{"formula": "ScBi2AlO6", "sg": "R-3", "case": "Sn substituting for Bi, 1 in 8", "xc": "DFT (PBEsol)", "energy of substitution [eV]": 0.55}
{"formula": "barium metaantimonate", "sg": "P-31m, No. 162", "case": "Ca_Ba, 1/6 substitution", "xc": "DFT (r2SCAN)", "energy of substitution [eV]": 0.72}
{"formula": "TaMo3S8", "sg": "P-6m2, No. 187", "case": "Fe_Mo (site 1 of 2), 1/9 substitution", "xc": "r2SCAN+rVV10", "remark": "doubtful: it includes the strain energy of another functional's geometry", "energy of substitution [eV]": 3.40}
{"formula": "Sc4InAl2GaN8", "sg": "P2/m", "case": "Zn substituting for Al, 1 in 4", "xc": "DFT (PBEsol)", "energy of substitution [eV]": 3.46}
{"formula": "TiSnS3Se", "sg": "P3m1, No. 156", "case": "Bi_Se, 1/4 substitution", "xc": "DFT (r2SCAN)", "remark": "doubtful: it includes the strain energy of another functional's geometry", "energy of substitution [eV]": 1.91}
{"formula": "Ga4AlP5", "sg": "Cm", "case": "Si substituting for P (site 4 of 5), 1 in 15", "xc": "DFT (LDA)", "energy of substitution [eV]": 2.32}
{"formula": "orthorhombic ruthenium diboride", "case": "Au_Ru, 1/8 substitution", "xc": "WC", "remark": "doubtful: it includes the strain energy of another functional's geometry", "energy of substitution [eV]": 4.34}
{"formula": "LaIrIn5", "sg": "P4/mmm, No. 123", "case": "Ag_Ir, 1/4 substitution", "xc": "DFT (PBE)", "remark": "doubtful: it includes the strain energy of another functional's geometry", "energy of substitution [eV]": 0.85}
{"formula": "NbWAl6", "sg": "Cmmm, No. 65", "case": "Sn_Al (site 1 of 3), 1/24 substitution", "xc": "DFT (PBEsol)", "energy of substitution [eV]": 1.56}
{"formula": "SbNbS4", "sg": "P-6m2, No. 187", "case": "W_Nb, 1/4 substitution", "xc": "MACE-MPA-0 (machine-learned potential)", "remark": "doubtful: it includes the strain energy of another functional's geometry", "energy of substitution [eV]": 0.76}
{"formula": "Ga3AlAsP2Sb", "sg": "Aem2", "case": "Be substituting for Al, 1 in 4", "xc": "r2SCAN+SOC", "remark": "doubtful: it includes the strain energy of another functional's geometry", "energy of substitution [eV]": 0.92}
{"formula": "Sn3SSe5", "sg": "P3m1, No. 156", "case": "Cl_S, 1/4 substitution", "xc": "PET-OMat-S+D3(BJ) (machine-learned potential)", "energy of substitution [eV]": -0.72}
{"formula": "ordered Hf0.5Ti0.5Si2", "sg": "P-1, No. 2", "case": "Sc_Hf, 1/6 substitution", "xc": "DFT (PBE)", "energy of substitution [eV]": -0.12}
{"formula": "ordered W0.5Mo0.5Al5", "sg": "P312, No. 149", "case": "Ga_Al (site 2 of 5), 1/30 substitution", "xc": "DFT (PBE)", "energy of substitution [eV]": 0.42}
{"formula": "ordered CdTe0.75Se0.25", "sg": "P-43m, No. 215", "case": "P_Se, 1/4 substitution", "xc": "MACE-MPA-0 (machine-learned potential)", "energy of substitution [eV]": 1.09}
{"formula": "rock-salt LaTe", "sg": "Fm-3m", "case": "Hf substituting for La, 1 in 16", "xc": "DFT (r2SCAN)", "energy of substitution [eV]": 3.71}
{"formula": "ordered InP0.5Sb0.5", "sg": "R3m, No. 160", "case": "S_Sb, 1/7 substitution", "xc": "DFT (PBE)", "remark": "doubtful: it includes the strain energy of another functional's geometry", "energy of substitution [eV]": -0.68}
{"formula": "caesium calcium chloride", "sg": "Cmmm, No. 65", "case": "Bi_Ca, ε_biaxial = -1.5%, strain plane (110) in the ordered-cell basis, doping level 1/6", "xc": "DFT (r2SCAN)", "remark": "doubtful: it includes the strain energy of another functional's geometry", "energy of substitution [eV]": 6.68}
{"formula": "GeBi2Te4", "sg": "R-3m", "case": "Sb substituting for Bi, 1 in 8", "xc": "DFT (LDA)", "remark": "doubtful: it includes the strain energy of another functional's geometry", "energy of substitution [eV]": 0.23}
{"formula": "ordered CdS0.5Se0.5", "sg": "P-4m2, No. 115", "case": "Sb_Se, 1/8 substitution", "xc": "DFT (LDA)", "remark": "doubtful: it includes the strain energy of another functional's geometry", "energy of substitution [eV]": 2.25}
{"formula": "Ge3Si", "sg": "R3m", "case": "As substituting for Si, 1 in 7", "xc": "PET-OMat-S (machine-learned potential)", "energy of substitution [eV]": 0.17}
{"formula": "Cd6SSe3Te2", "sg": "P3m1, No. 156", "case": "P_Te (site 2 of 2), 1/6 substitution", "xc": "optB88-vdW", "remark": "doubtful: it includes the strain energy of another functional's geometry", "energy of substitution [eV]": 1.08}
{"formula": "ordered Cd0.8Zn0.2Te", "sg": "Cm, No. 8", "case": "Br_Te (site 5 of 5), 1/15 substitution", "xc": "DFT (PBEsol)", "energy of substitution [eV]": 0.34}
{"formula": "Si2CGe", "sg": "Pmm2", "case": "Li substituting for Si (next to 2 Ge and 2 Si), 1 in 16", "xc": "DFT (PBEsol)", "energy of substitution [eV]": -1.27}